Calculated properties

## HgPuO4 [P21/c]
DFT (r2SCAN) results
calculated Eg (direct): 0.95 eV
calculated fundamental gap including spin–orbit effects: 0.82 eV